At the HSE06+D3(BJ) level, ZrPtSTeSe2 (#8) (remark: doubtful: it includes the strain energy of another functional's geometry) shows a ΔE_mix vs. Pm ZrPtSSe3 and Pm ZrPtSTe3 of 22.17 meV per atom.